{"formula": "CoCu₃Al₅", "sg": "I4̄m2, No. 119", "xc": "PET-OMat-S (machine-learned potential)", "energy of formation [eV/atom]": -0.04}
{"formula": "epsilon-Fe2N-type W₂C", "case": "indium at the tungsten position, on 1 of 18 sublattice sites", "xc": "rev-vdW-DF2", "density of states within about 0.4 eV of the Fermi level [states/eV per atom]": 0.507}
{"formula": "Cr₃PdN", "sg": "R3̄m, No. 166", "case": "copper at the palladium position, on 1 of 7 sublattice sites", "xc": "PET-OMat-S (machine-learned potential)", "substitution energy [eV]": 0.84}
{"formula": "AgCuAl", "sg": "I4mm", "case": "(100) surface, 7.8 Å film", "xc": "DFT-LDA", "work function [eV]": 4.38}
{"formula": "Pd₃InSn₂(110) surface", "sg": "Cmcm, No. 63", "case": "film thickness 12.2 Å", "xc": "AM05", "remark": "doubtful: it includes the strain energy of another functional's geometry", "surface energy [J/m2]": 1.11}
{"formula": "Ta8Sn", "sg": "I4/mmm", "case": "(110) surface, 6.9 Å film", "xc": "HSE", "remark": "doubtful: it includes the strain energy of another functional's geometry", "surface energy [J/m2]": 3.18}
{"formula": "Cs2CuBrCl6", "sg": "I4/mmm", "case": "(100) surface, 11.2 Å film", "xc": "SG4", "remark": "doubtful: it includes the strain energy of another functional's geometry", "surface energy [J/m2]": 0.08}
{"formula": "Np2Se5", "sg": "P42/nmc", "case": "(001) surface, 10.3 Å film", "xc": "r²SCAN", "remark": "doubtful: it includes the strain energy of another functional's geometry", "surface energy [J/m2]": 0.24}